DFT results

crystal; symmetry; system; functional; remark; result
PdTeI2; -; S_I defect (2-fold site) in a sheet, 25% S doping; DFT-HSE06; doubtful; work function 6.61 eV
La2BiS; R-3m; (11-20) slab, 10.9 Å thin film; DFT-HSE06; -; computed electronic band gap 0.00 eV
Zn2SiO4; I-42m; -; SCAN; -; effective mass of electrons 0.36 m_0
LuScInF7; Immm; -; DFT-r2SCAN; -; "calculated density 5.053 g cm⁻³; mean distance to the closest neighbouring atom 2.170 Å; lattice parameter along the a axis 6.735 Å; b-axis lattice constant 8.344 Å; cell parameter along the c axis 10.94 Å; average distance from Sc to its 7 nearest neighbors 2.091 Å"
SnHg3Se4; I-42m; (100) slab, 15.7 Å thin film; DFT-HSE06; -; IP 4.91 eV
IrNi4; -; (100) film, about 8 Å thick ({310} on the underlying cubic axes), with Pt for the outermost Ni; DFT-HSE06; -; "DOS near EF (about ±0.2 eV) 0.295 states/eV per atom; spin polarization ratio near the Fermi energy -19.18 %; max. atomic spin moment ms 1.241 μ_B"
Bi2In2Sb2Se9; C2/m; -; HSE06+D3; -; "lattice parameter along the a axis 21.00 Å; b-axis lattice constant 4.006 Å; cell parameter along the c axis 10.01 Å; calculated density 6.471 g cm⁻³; mean distance to the closest neighbouring atom 2.750 Å; ∠(a, c) of the conventional cell 102.4 °"
LaPtPdIn; P63mc; -; DFT-r2SCAN; -; volume 22.0 A^3/atom
L12 Pt3Sn; Pm-3m; Zn_Sn defect, 25% Zn doping; BEEF-vdW; -; DOS near EF (about ±0.4 eV) 0.567 states/eV per atom
SrZrCu10; Pmmm; -; DFT (LDA); -; DOS near EF (about ±0.4 eV) 0.550 states/eV per atom
Fe2GeO5; Cmcm; (001) surface, 9.4 Å film; DFT-HSE06; -; magnetization M 1.00 μB per atom
AgCl4; C2/m; -; r2SCAN+rVV10; -; ΔHf -0.34 eV atom⁻¹
RbSbS2; P-1; Bi_S defect (site 1 of 4), 1 out of 16; DFT-HSE06; -; "lattice parameter along the a axis 6.744 Å; b-axis lattice constant 6.596 Å; cell parameter along the c axis 12.45 Å; average distance from the dopant site to its nearest neighbor 2.917 Å; volume change per atom 2.929 %"
TiPt2Zn2; C2/m; (100) slab, 9.2 Å thin film; DFT-r2SCAN; -; computed electronic band gap 0.00 eV
TiAl2; Pmmn; (010) surface, 7.5 Å film; DFT (LDA); doubtful: it includes the strain energy of another functional's geometry; specific surface energy 1.81 J/m²
Ni3Cu; Imm2; (100) slab, 6.1 Å thin film; DFT-HSE06; doubtful; work function 4.17 eV
La2SnO5; Pbam; (100) slab, 9.8 Å thin film; HISS; doubtful: it includes the strain energy of another functional's geometry; specific surface energy 0.83 J/m²
WMoSe2Te2; Pmm2; -; r2SCAN+D3(BJ); -; "lattice parameter along the a axis 3.419 Å; b-axis lattice constant 13.71 Å; cell parameter along the c axis 5.906 Å"
Zr4TaC4; I4/m; -; HISS; -; computed electronic band gap 0.00 eV
Ba2P; Fd-3m; -; DFT-PBEsol; -; ΔHf -0.84 eV atom⁻¹
TaRu6Al5; C2/m; -; DFT (LDA); -; DOS near EF (about ±0.4 eV) 0.656 states/eV per atom
SrPtAl2; R-3m; -; DFT-r2SCAN; -; "lattice parameter along the a axis 4.324 Å; cell parameter along the c axis 17.07 Å"
InAl5P2As4; P1; V_As^{×} defect (site 3 of 4), 24-atom supercell, elemental reference states; DFT-HSE06; doubtful: it includes the strain energy of another functional's geometry; formation enthalpy 3.99 eV
AuInSn; F-43m; He_i^{×} defect, supercell of 24 atoms; TM; doubtful; DOS near EF (about ±0.4 eV) 0.314 states/eV per atom
Ga4AlN2As3; R3m; (11-20) slab, 5.5 Å thin film; DFT-HSE06; doubtful: it includes the strain energy of another functional's geometry; specific surface energy 0.39 J/m²
W; Pm-3n; (110) surface, 15.1 Å film; HSE03; -; DOS near EF (about ±0.2 eV) 0.630 states/eV per atom
In6GaAlN8; Pm; V_N^{×} defect (site 8 of 8), supercell of 32 atoms; DFT-r2SCAN; -; "average outward breathing displacement of the defect's nearest neighbours -0.071 Å; largest displacement of a host atom 0.096 Å"
MgZn7O8; C2; V_O^{×} defect (site 3 of 4), supercell of 32 atoms; DD-PBE0; -; "computed widest band gap in the vicinity of the Fermi level 3.358 eV; computed energy separation between the highest filled and lowest empty states 3.358 eV"
C54 TiSi2; -; Ir_Si defect, 1 out of 24; DFT-PBEsol; -; DOS near EF (about ±0.4 eV) 0.434 states/eV per atom
In6P5As; C2; -; DFT-r2SCAN; -; volume 26.2 A^3/atom
Fe5Sn; P-3m1; (10-10) surface, 7.1 Å film; DFT-HSE06; -; computed electronic band gap 0.00 eV
La2Rh2Bi; P4/mbm; -; HLE17; doubtful; DOS near EF (about ±0.2 eV) 0.746 states/eV per atom